Computed values

The reaction H(g) → H(surface) on initially bare CoSi2(111), ending in a Si-Co-Si trilayer, after adsorbing 8.2 H per nm² (1.10 nm² cell) was studied in r2SCAN+rVV10 (remark: not checked against measurements), where its mean reaction energy (from zero up to this coverage) equals -2.89 eV.
Within rev-vdW-DF2//r2SCAN+rVV10, the reaction OH(surface) + 1/2 F2(g) → F(surface) + 1/2 O2(g) + 1/2 H2(g) on structurally rearranged OH-functionalized amorphous InGaZnO4 surface following OH-to-F ligand exchange at 6.9 nm⁻² (1.16 nm² slab cell) (remark: not checked against measurements; one patch of a glass that a learned potential made) is found to have a mean reaction energy (from zero up to this coverage) of -0.39 eV.
Within rev-vdW-DF2//r2SCAN+rVV10, the reaction O(g) → O(surface) on H/Si0.5Ge0.5(100)-(2×1) (one H per dimer atom) + 13.1 O(ads) per nm² (1.23 nm² slab cell) (remark: r2SCAN+rVV10 missed its lab check on metals; a rebuilt layer, which a real surface needn't reach; one random arrangement of the alloy) is found to have a mean reaction energy (from zero up to this coverage) of -6.78 eV.
The reaction HF(g) → HF(surface, split or whole) on initially bare amorphous Al2O3, after adsorbing 7.2 HF per nm² (1.11 nm² cell) was studied in rev-vdW-DF2//r2SCAN+rVV10 (remark: not checked against measurements; a rebuilt layer, which a real surface needn't reach; one patch of a glass that a learned potential made), where its mean reaction energy (from zero up to this coverage) equals -1.54 eV and its mean reaction energy (from 5.4 per nm² up to this coverage) equals -1.20 eV.
The reaction O(surface) + 2 HBr(g) → 2 Br(surface) + H2O(g) on initially bare monoclinic HfO2(-111), after replacing 6.9 O per nm² by 2 Br each (1.31 nm² cell) was studied in HSE06//r2SCAN+rVV10 (remark: not checked against measurements; a rebuilt layer, which a real surface needn't reach), where its mean reaction energy (from zero up to this coverage) equals -0.39 eV and its mean reaction energy (from 5.3 per nm² up to this coverage) equals 0.57 eV.
Within RPBE//r2SCAN+rVV10, the reaction 1/2 O2(g) → O(surface) on O-covered TiN(100) at a coverage of 11.2 O atoms/nm², starting from the clean surface (0.71 nm² slab cell) (remark: not checked against measurements; a rebuilt layer, which a real surface needn't reach; the slab may be too thin) is found to have a mean reaction energy (from zero up to this coverage) of -2.82 eV and a mean reaction energy (from 8.4 per nm² up to this coverage) of -2.56 eV.
Within rev-vdW-DF2//r2SCAN+rVV10, the reaction O(surface) + 2 HF(g) → 2 F(surface) + H2O(g) on rearranged form of amorphous SiO2 with F, after replacing 1.4 O per nm² by 2 F each (1.45 nm² cell) (remark: not checked against measurements; one patch of a glass that a learned potential made) is found to have a mean reaction energy (from zero up to this coverage) of -1.13 eV and a mean reaction energy (from 0.7 per nm² up to this coverage) of -1.01 eV.
The reaction 1/2 O2(g) → O(surface) on initially bare Cu(111), after adsorbing 18.2 O per nm² (0.66 nm² cell) was studied in r2SCAN+rVV10 (remark: this method missed its lab check; a rebuilt layer, which a real surface needn't reach; r2SCAN+rVV10's magnetism here may be an artefact), where its mean reaction energy (from zero up to this coverage) equals -1.54 eV and its mean reaction energy (from 13.7 per nm² up to this coverage) equals -1.33 eV.
Within rev-vdW-DF2//r2SCAN+rVV10, the reaction O(surface) + 2 HCl(g) → 2 Cl(surface) + H2O(g) on restructured bare (010)-oriented beta-Ga2O3 surface after exchanging 2.9 × 10¹⁴ O atoms/cm² for 2 Cl apiece (1.37 nm² slab cell) (remark: not checked against measurements; a rebuilt layer, which a real surface needn't reach) is found to have a mean reaction energy (from zero up to this coverage) of -2.10 eV and a mean reaction energy (from 0.7 per nm² up to this coverage) of -1.94 eV.
Within r2SCAN+rVV10, the reaction NH3(g) → N(surface) + 3/2 H2(g) on initially bare Mo(110), after adsorbing 1.2 N per nm² (0.84 nm² cell) (remark: this method missed its lab check) is found to have a mean reaction energy (from zero up to this coverage) of -0.88 eV.
Within rev-vdW-DF2//r2SCAN+rVV10, the reaction 1/2 Cl2(g) → Cl(surface) on initially bare RuAl(110), after adsorbing 1.0 Cl per nm² (1.00 nm² cell) (remark: r2SCAN+rVV10 missed its lab check; r2SCAN+rVV10's magnetism here may be an artefact) is found to have a mean reaction energy (from zero up to this coverage) of -2.27 eV.
Within rev-vdW-DF2//r2SCAN+rVV10, the reaction HCl(g) → HCl(surface, split or whole) on rearranged form of amorphous Si3N4 with NH2 and NH, after adsorbing 1.7 HCl per nm² (1.16 nm² cell) (remark: not checked against measurements; a rebuilt layer, which a real surface needn't reach; its edge-sharing tetrahedra may be unusually reactive; one patch of a glass that a learned potential made) is found to have a mean reaction energy (from zero up to this coverage) of -1.74 eV and a mean reaction energy (from 0.9 per nm² up to this coverage) of -1.37 eV.
The reaction OH(surface) + HBr(g) → Br(surface) + H2O(g) on hydroxylated bixbyite In2O3(111), with 3.4 bridging OH per nm², after replacing 3.4 OH per nm² by Br (1.78 nm² slab cell) was studied in r2SCAN+rVV10 (remark: not checked against measurements), where its mean reaction energy (from zero up to this coverage) equals -0.87 eV and its mean reaction energy (from 2.3 per nm² up to this coverage) equals -0.40 eV.
The reaction Cl(g) → Cl(surface) on initially clean Si(100)-p(2×2) with buckled dimers after adsorption of 3.4 Cl atoms per nm² (1.18 nm² slab cell) was studied in rev-vdW-DF2//r2SCAN+rVV10 (remark: r2SCAN+rVV10 missed its lab check on metals), where its mean reaction energy (from zero up to this coverage) equals -4.01 eV.
The reaction 1/2 H2(g) → H(surface) on initially unpassivated aluminum (110) surface with hydrogen adsorbed to an areal density of 17.8 atoms/nm² (0.90 nm² slab cell) was studied in RPBE//r2SCAN+rVV10 (remark: r2SCAN+rVV10 missed its lab check; a rebuilt layer, which a real surface needn't reach), where its mean reaction energy (from zero up to this coverage) equals 0.14 eV and its mean reaction energy (from 13.3 per nm² up to this coverage) equals 0.19 eV.
Within RPBE//r2SCAN+rVV10, the reaction HF(g) → HF(surface, split or whole) on HF adsorbed at 2.1 nm⁻² on hydroxylated bixbyite Y2O3(111) bearing 3.1 bridge-bonded OH per nm² (1.94 nm² slab cell) (remark: not checked against measurements) is found to have a mean reaction energy (from zero up to this coverage) of -1.61 eV and a mean reaction energy (from 1.0 per nm² up to this coverage) of -1.52 eV.
The reaction Cl(g) → Cl(surface) on initially bare Ag(111), after adsorbing 6.9 Cl per nm² (0.86 nm² cell) was studied in rev-vdW-DF2//r2SCAN+rVV10 (remark: r2SCAN+rVV10 missed its lab check), where its mean reaction energy (from zero up to this coverage) equals -2.91 eV.
Within RPBE//r2SCAN+rVV10, the reaction 1/2 H2(g) → H(surface) on monolayer MoS2 with 1.4 × 10¹⁴ cm⁻² of adsorbed hydrogen (1.40 nm² slab cell) (remark: not checked against measurements) is found to have a mean reaction energy (from zero up to this coverage) of 1.59 eV.
The reaction HCl(g) → HCl(surface, split or whole) on HCl-covered InP(110) (4.1 HCl/nm², initially bare) (1.47 nm² slab cell) was studied in HSE06//r2SCAN+rVV10 (remark: r2SCAN+rVV10 missed its lab check on metals), where its mean reaction energy (from zero up to this coverage) equals -1.47 eV and its mean reaction energy (from 2.0 per nm² up to this coverage) equals -1.52 eV.
The reaction HCl(g) → HCl(surface, split or whole) on HCl-covered GaN(10-10) (2.0 HCl/nm², initially bare) (0.99 nm² slab cell) was studied in rev-vdW-DF2//r2SCAN+rVV10 (remark: not checked against measurements), where its mean reaction energy (from zero up to this coverage) equals -3.07 eV and its mean reaction energy (from 1.0 per nm² up to this coverage) equals -3.27 eV.
Within rev-vdW-DF2//r2SCAN+rVV10, the reaction HCl(g) → Cl(surface) + 1/2 H2(g) on Ir(111), with a quarter layer of O in fcc hollows (2×2), after adsorbing 3.9 Cl per nm² (1.02 nm² slab cell) (remark: r2SCAN+rVV10 missed its lab check) is found to have a mean reaction energy (from zero up to this coverage) of -0.65 eV.
The reaction HF(g) → F(surface) + 1/2 H2(g) on F-covered AlN(10-10) at a coverage of 8.6 F atoms/nm², starting from the clean surface (0.93 nm² slab cell) was studied in HSE06//r2SCAN+rVV10 (remark: not checked against measurements; a rebuilt layer, which a real surface needn't reach), where its mean reaction energy (from zero up to this coverage) equals -1.26 eV.
The reaction Cl(g) → Cl(surface) on rearranged form of bare C54-TiSi2(001), after adsorbing 3.8 Cl per nm² (1.57 nm² cell) was studied in rev-vdW-DF2//r2SCAN+rVV10 (remark: not checked against measurements; a rebuilt layer, which a real surface needn't reach), where its mean reaction energy (from zero up to this coverage) equals -4.09 eV.
The reaction HF(g) → HF(surface, split or whole) on HF-covered MgO(100) (2.8 HF/nm², initially bare) (1.41 nm² slab cell) was studied in HSE06//r2SCAN+rVV10 (remark: not checked against measurements; a rebuilt layer, which a real surface needn't reach), where its mean reaction energy (from zero up to this coverage) equals -1.40 eV and its mean reaction energy (from 0.7 per nm² up to this coverage) equals -1.55 eV.